Simulation summary

monoclinic In2NaK3Br6 (space group #12) was studied in HSE06, where its theoretical minimum direct energy gap equals 3.57 eV and its bandgap calculated with spin–orbit coupling (SOC) equals 3.55 eV. NaY(BH4)4 (space group Cmcm) was studied in r2SCAN, where its average volume of sodium atoms by Bader partitioning equals 10.6 Å^3, its average volume of yttrium atoms by Bader partitioning equals 13.6 Å^3, its average volume of boron atoms by Bader partitioning equals 4.0 Å^3 and its average volume of hydrogen atoms by Bader partitioning equals 11.2 Å^3. orthorhombic Pt2MgSi (space group #63) was studied in r2SCAN, where its elastic constant C44 equals 61.8 GPa, its elastic constant C55 equals 60.7 GPa and its elastic constant C66 equals 75.4 GPa. tetragonal PdRh2LaB (space group #123) was studied in r2SCAN, where its La 5d PDOS at EF (states/eV/La atom) equals 0.047, its La 4f PDOS at EF (states/eV/La atom) equals 0.011, its Rh 4d PDOS at EF (states/eV/Rh atom) equals 0.11, its Pd 4d PDOS at EF (states/eV/Pd atom) equals 0.070 and its B 2p PDOS at EF (states/eV/B atom) equals 0.17. Within HSE06, monoclinic TiRb2I4Cl2 (space group #12) is found to have a theoretical minimum direct energy gap of 1.97 eV, a bandgap calculated with spin–orbit coupling (SOC) of 1.79 eV and a theoretical direct band gap with SOC of 1.82 eV. monoclinic TiLiNaN2 (space group #12) was studied in r2SCAN, where its average net Bader charge per Na atom equals 0.84 e, its average net Bader charge per Li atom equals 0.85 e, its average net Bader charge per Ti atom equals 1.93 e and its average net Bader charge per N atom equals -1.81 e. Within r2SCAN, V4InGaC2 (space group P-6m2) is found to have a V 3d PDOS at EF (states/eV/V atom) of 1.07, an In 5s PDOS at EF (states/eV/In atom) of 0.004, an In 5p PDOS at EF (states/eV/In atom) of 0.17, a Ga 4s PDOS at EF (states/eV/Ga atom) of 0.004, a Ga 4p PDOS at EF (states/eV/Ga atom) of 0.16 and a C 2p PDOS at EF (states/eV/C atom) of 0.051. Within r2SCAN, Ti3Pt2Zn (space group Pmma) is found to have a worst-axis resistivity scaling figure of merit ρ0 × λ of 40.3 ×10⁻¹⁶ Ω m².